{"compound": "tetragonal BaZn₂SnSi", "space_group": "No. 107", "method": "r2SCAN", "Im ε_inter at ħω = 3 eV": 18, "Im ε_inter at ħω = 5 eV": 5.8}